Computed values

NaPb5ScO12 [P21/m] by HSE06 => calculated band gap 1.68 eV
Ni7BeSe15S [Cm, No. 8] by r2SCAN => modulus of rigidity (G) 48 GPa, Young's modulus E 120 GPa
NaMg2GaTe4 (sodium magnesium gallium telluride) [C2/m, No. 12] by r2SCAN+rVV10 => heat of formation -0.80 eV per atom
Nd8(CN2)3N6 [P21/m] by HSE06 => density 5.76 g/cm3, formation energy ΔE_cp relative to the most competing phases 42 meV per atom